Simulation summary

compound	space group	theory	calculated excess of the least direct gap over the band gap in TASK [eV]
Ga2GeTe3	R3m, #160	TASK	0.45